## Ta4Nb5 [P-3m1], (10-10) surface, 12.0 Å film
HISS results
remark: doubtful: it includes the strain energy of another functional's geometry
surface energy: 2.8 J/m²

## zirconium tungsten nitride Zr$_3$W$_3$N$_4$ [C2, #5], neutral Zr-on-W antisite (ZrW) (site 2 of 2), 30-atom cell, chemical potentials of the pure elements
HSE06 hybrid DFT results
remark: doubtful: it includes the strain energy of another functional's geometry
formation energy: -3.1 eV

## lead cadmium telluride Pb$_3$CdTe$_4$ [R-3m, #166]
HSE06 hybrid DFT results
calculated band gap: 0.8 eV

## aluminum vanadium oxide AlVO$_4$ [F-43m, #216], Ge-on-Al substitution ($\mathrm{Ge_{Al}}$), site fraction 1/8
r2SCAN+rVV10 results
net spin moment of the cell: 1 μB
largest spin moment on one atom: 0.197 μB